r²SCAN gives Pr2Fe2O3Se2 (space group I4/mmm) an in-plane (ab) electron effective mass of 21 m0.

r²SCAN predicts that libethenite-type zinc hydroxyphosphate has an electron effective mass along the c axis of 0.42 m0, a conduction-band effective mass along b of 0.42 m0 and an effective electron mass in the a direction of 0.47 m0.